Computed values

crystal, space group, case, method, remark, γ_surf [J m-2]
orthorhombic KSn2I4Cl, No. 63, (110)-oriented surface, DFT (r2SCAN), -, 0.07
trigonal YTh2N2, No. 164, (01-13)-oriented surface, DFT (r2SCAN), -, 1.03
monoclinic Rb4La4Ta6ReSbO28, No. 8, (001)-oriented surface, DFT (r2SCAN), may be polar, 0.92
orthorhombic SrNiCu4, No. 65, "(110)-oriented surface, without spin polarization", DFT (r2SCAN), -, 1.22
cubic quadruple perovskite CaMn7O12, -, (110)-oriented surface, DFT (r2SCAN), -, 1.19
Cu2NiIn, Cmcm, "(001) surface, no spin", DFT (r2SCAN), -, 1.30
tetragonal magnesium orthostannate, No. 91, (001)-oriented surface, r2SCAN+rVV10, may be polar, 2.20
orthorhombic SrRuIn4, No. 51, (102)-oriented surface, DFT (r2SCAN), -, 0.87